| Formula | Symmetry | Functional | Remark | ΔH$_f$ [eV atom⁻¹] |
|---|---|---|---|---|
| Ag$_9$InGaBi | No. 156 | PW91 | doubtful: it includes the strain energy of another functional's geometry | 0.03 |